Simulation summary

Calculations on Se-site F in rhombohedral Sb2TeSe2 (R3m) (site 3a at 0 0 0.83) with r²SCAN+rVV10 with HSE06 band edges yield a (−1/+1) charge transition level above the VBM of 0.52 eV and a (−1/+1) charge transition level below the CBM of 0.12 eV.